First-principles data

## monoclinic HfO2 (No. 14), complex formed by an interstitial H atom and an interstitial N atom, charge +2, C1 symmetry
RPBE at r2SCAN's lattice results
remark: the structure may be metastable in r2SCAN
H···O distance from the defect H atom to the nearest acceptor it points toward: 2.032 Å
d(N–H) at the defect: 1.038 Å